We ran detailed balance with unit sticking on rev-vdW-DF2 on AlF3 adsorbed on Mo(111) (remark: this method missed its lab check on binding energies) and found that its log10 k_des(200 °C) in s⁻¹ is -16.8, its log10 k_des(300 °C) in s⁻¹ is -10.9 and its log10 k_des(400 °C) in s⁻¹ is -6.8.

When a B-for-Te substitution in 2H-molybdenum ditelluride in P63/mmc is calculated with DD-RSH-CAM, the emission FWHM at 300 K for electron capture in charge state 0 is 0.21 eV.

We ran B2GP-PLYP-D3(BJ)//ωB97X-D3(BJ) on the gas-phase dissociation SnH3(OSiMe3) → SnH2(OSiMe3) + H (remark: not checked against measurements) and found that its dissociation energy at 0 K is 3.07 eV.

When PH3 adsorbed at the Ru/Si-terminated (110) face of CsCl-type RuSi is calculated with detailed balance with unit sticking on r2SCAN+rVV10//rev-vdW-DF2 (remark: the same calculation in rev-vdW-DF2 missed its lab check on binding energies; some starts fell apart, so it may be short-lived), the log10 k_des(200 °C) in s⁻¹ is -0.5, the log10 k_des(300 °C) in s⁻¹ is 2.3 and the log10 k_des(400 °C) in s⁻¹ is 4.2.

We ran ωB97M-V//r2SCAN+rVV10 on the ligand transfer F* + SiCl2(CH3)2 → Cl* + SiFCl(CH3)2, which hands Cl to the added Al atom (originally bonded to 5 F) on α-AlF3(01-12) with one added AlF3 unit (1.92 nm² cell) (remark: r2SCAN+rVV10 missed its lab check on barriers; the barrier may be largely the molecule's release from another site) and found that its E_a from the adsorbed state is 1.65 eV, its TS energy relative to separated reactants is 0.70 eV, its E_a,rev (from the adsorbed products) is 2.25 eV and its largest cumulative energy rise from any state to a later one on the reaction and desorption pathway is 1.65 eV.

When the gas-phase reaction Hf(MeCp)2(CH3)2 + SiH3NHSiH3 → Hf(N(SiH3)2)(MeCp)2(CH3) + CH4 (second reactant: a molecular model of an imide bridge; surface modeled: silicon nitride) is calculated with transition-state theory with Eckart tunneling on r2SCAN-D4//ωB97X-D3(BJ) (remark: not checked against measurements), the log₁₀[k_∞(100 °C)/(cm³ molec⁻¹ s⁻¹)] is -25.0, the log₁₀[k_∞(200 °C)/(cm³ molec⁻¹ s⁻¹)] is -23.5, the log₁₀[k_∞(300 °C)/(cm³ molec⁻¹ s⁻¹)] is -22.4 and the log₁₀[k_∞(400 °C)/(cm³ molec⁻¹ s⁻¹)] is -21.6.

When LiPdH in P4/mmm is calculated with DFT (PBEsol), the cell parameter a is 2.755 Å and the cell length c is 3.932 Å.

When the H2 interstitial in amorphous InGaZnO4 with a low mass density of 5.24 g cm⁻³ (mean over sites beside voids) is calculated with HSE06 (relaxed in HSE06) + transition-state theory with r2SCAN prefactors (remark: a learned potential made the glass; not checked against measurements), the log10 of the rate per second for H2 converting to one H on a metal site and a hydroxyl, lowest-barrier path, charge 0, at 100 °C is 4.1, the log10 of the rate per second for H2 converting to one H on a metal site and a hydroxyl, lowest-barrier path, charge 0, at 250 °C is 6.0 and the log10 of the rate per second for H2 converting to one H on a metal site and a hydroxyl, lowest-barrier path, charge 0, at 400 °C is 7.0.

When SiH2I2 adsorbed on a bare CoSi2(111) slab with a Si-Co-Si surface trilayer (associative (non-dissociative) adsorption at 0.91 nm⁻²) is calculated with r2SCAN+rVV10 (remark: at best metastable, as a reacted form is lower in r2SCAN+rVV10), the net Bader charge of the adsorbate is 0.14 e and the work function change upon adsorption is -0.89 eV.

When an O vacancy with added H near the interface of amorphous SiO2 on amorphous InGaZnO4 (model 2) (1.8 Å into the amorphous SiO2 from interface 2) is calculated with HSE06 hybrid DFT (remark: one site in one model; the passivant doesn't stay bonded at the defect; its depth differs with its charge; not checked against measurements), the binding energy versus interstitial H 5.0 Å into amorphous SiO2, positive if bound, p-type limit with E_F at the a-InGaZnO4 VBM is 0.26 eV and the E_bind (> 0 if bound) relative to interstitial H 5.0 Å into amorphous SiO2, E_F at mid-gap (a-InGaZnO4) is 0.26 eV.

When the etch step (*O)2SiF(OH) + HF(g) + HF(g) → (*O)SiF2(OH) + *OH + HF(g) (HF breaking the Si-O back bond, with a second HF as the proton's relay) on amorphous SiO2 with 4.1 OH per nm² (at a site where one Si atom starts bonded to F at 1.59, O at 1.59, O at 1.61, O at 1.63 Å, 1.45 nm² cell) is calculated with r2SCAN+rVV10 (remark: one patch of a glass that a learned potential made; one site of one small amorphous model; the reference surface relaxed to a lower form; the surface is metastable, as it has a lower form), the new Si–F bond length in the product is 1.58 Å and the new O–H bond length in the product is 0.96 Å.

We ran HSE06 hybrid DFT on a nitrogen–aluminum divacancy in wurtzite aluminum nitride in P63mc (charge -1, spin 1/2, about Cs symmetry, nucleus: N with 4 Al at 1.84 to 1.93 Å, 3.13 Å from the atom with the most spin, mean of 2 alike) and found that its N_p↑ − N_p↓ in the atom's PAW sphere is 0.019 electrons.

When a Zn atom (bonded to 4 O at 1.94 to 2.04 Å) in In-Ga-Zn oxide (amorphous, 1:3:2 metal atomic ratio) (quenched, defect-free, sample ID 5) is calculated with r2SCAN meta-GGA (remark: such values missed their lab check; a learned potential made the glass), the ⁶⁷Zn quadrupolar coupling constant C_Q is 31.6 MHz and the η_Q is 0.47.

When an unsupported (110) film with a thickness of 1.21 nm, made of NiAl (nickel monoaluminide) in Pm-3m (slab of 6 atomic layers, ordered N adlayer (8.6 atoms/nm²) on the top surface) is calculated with RPBE on rescaled r2SCAN geometries (remark: not checked against measurements), the E_ads per N atom (vs. ½ N2, negative = exothermic, ZPE excluded) is 0.65 eV.

When the reaction Si-C + NH3 → Si-NH2 + H-C of one molecule with one Si-C bond in amorphous SiBCN with 8% H (modelled as Si28B24N54C8H10) (at one 1.82 Å bond picked as typical, with the attacked Si bonded to 3 N and 1 C, and the leaving C to 2 B and 2 Si at angles of 104°, 111° and 119° to the bond, before the molecule comes) is calculated with r2SCAN+rVV10 (remark: the glass is a bond-switching model), the Bader atomic charge Q of the attacked silicon centre is 3.03 e and the net atomic charge of the leaving C from Bader analysis is -2.74 e.

We ran optB88-vdW//r2SCAN+rVV10 on the reaction [Cl]* + Ru(EtCp)2 → EtCp* + [Cl]Ru(EtCp) (Ru(EtCp)2 = bis(ethylcyclopentadienyl)ruthenium) at a full inhibitor layer of trichloro(propyl)silane (bound by Si(nPr)Cl3 → SiC3H7Cl2* + Cl*; 2.0 per nm²), less one molecule per cell, on pristine Cu(111) (1.48 nm² supercell) (remark: not checked against measurements; a lower path may exist; from a constrained structure, not a true saddle; the products lie above the transition state) and found that its TS energy relative to separated reactants is 1.05 eV.